Calculated properties

(11-20)-oriented AlN surface [P6_3mc], wurtzite structure, 18.6 Å slab, relaxed in the 1×1 cell, cut between atomic planes 1.55 Å apart, with Al and N outermost on both sides, for the N atom 1.53 Å below the outermost atom
functional: DFT (r2SCAN)
outward relaxation relative to the bulk-terminated position: 0.01 Å
in-plane displacement from the bulk position: 0.01 Å
Bader effective charge Q: -2.42 e
shortest N-Al interatomic distance: 1.854 Å

(11-20)-oriented WC surface [P-6m2], WC-type structure, 16.0 Å slab, relaxed in the 1×1 cell, cut between atomic planes 1.46 Å apart, with W and C outermost on both sides, for the outermost W atom
functional: DFT (r2SCAN)
remark: r2SCAN probably overstates the clean faces' magnetism
outward relaxation relative to the bulk-terminated position: -0.11 Å
in-plane displacement from the bulk position: 0.09 Å
Bader effective charge Q: 1.15 e
shortest W-C interatomic distance: 2.032 Å
on-site magnetic moment m: 0.15 Bohr magnetons

WSi2, [1-11] step on the (110) surface, C11b structure, unreconstructed, one layer high, from the vicinal (3 2 -1) surface with terraces 9.8 Å wide, lowest-energy edge termination in PBEsol at midway chemical potentials, whose least coordinated atom is Si with 5 neighbours, stoichiometric, for the W atom with 7 neighbours within 3.13 Å
functional: DFT-PBEsol
displacement u⊥ from the bulk lattice site (normal to the vicinal plane, positive outwards): -0.15 Å
average bond length change relative to bulk: -2.3 %
centre of the occupied d band (εd − EF): -2.33 eV

(110)-oriented Mo surface [Im-3m], 15.6 Å slab, relaxed in the 1×1 cell, cut between atomic planes 2.23 Å apart, for the Mo atom 2.13 Å below the outermost atom
functional: DFT (r2SCAN)
outward relaxation relative to the bulk-terminated position: 0.02 Å
in-plane displacement from the bulk position: 0.00 Å
Bader effective charge Q: 0.05 e
nearest-neighbor Mo-Mo distance: 2.646 Å

CoSi2, A step (close-packed, with a square microfacet) on the (111) surface, fluorite structure, unreconstructed, terrace ending in a whole Si-Co-Si layer, one layer high, from the vicinal (112) surface with terraces 8.7 Å wide, third lowest-energy edge termination in PBEsol at midway chemical potentials, whose least coordinated atom is Co with 4 neighbours, with 1 fewer Si atom per period than the crystal and its terraces would have, mean over the Si atoms with 6 neighbours within 2.76 Å
functional: DFT-PBEsol
displacement u⊥ from the bulk lattice site (normal to the vicinal plane, positive outwards): -0.14 Å
average bond length change relative to bulk: -2.5 %

TiN [Fm-3m], [11-2]-oriented open step on the nitrogen-terminated (111) face, unreconstructed, one layer high, from the vicinal (375) surface with terraces 7.4 Å wide, lowest-energy edge termination in PBEsol at midway chemical potentials, whose least coordinated atom is N with 3 neighbours, with 1 fewer N atom per period than the crystal and its terraces would have, for the N atom with 4 neighbours within 2.53 Å
functional: DFT-PBEsol
displacement u⊥ from the bulk lattice site (normal to the vicinal plane, positive outwards): -0.10 Å
average bond length change relative to bulk: -3.9 %

Al [Fm-3m], [011] step on the (100) surface, unreconstructed, one layer high, from the vicinal (7 -1 1) surface with terraces 9.9 Å wide, for the Al atom with 7 neighbours within 3.41 Å
functional: DFT-PBEsol
displacement u⊥ from the bulk lattice site (normal to the vicinal plane, positive outwards): -0.08 Å
average bond length change relative to bulk: -0.9 %

(110)-oriented Al3Sc surface [Pm-3m], L12 structure, 17.3 Å slab, relaxed in the 1×1 cell, cut between atomic planes 1.44 Å apart, with Al and Sc outermost on one side and Al on the other, on the side cut with Al outermost, for the outermost Al atom
functional: DFT (r2SCAN)
outward relaxation relative to the bulk-terminated position: -0.04 Å
in-plane displacement from the bulk position: 0.06 Å
Bader effective charge Q: -0.31 e
nearest-neighbor Al-Al distance: 2.736 Å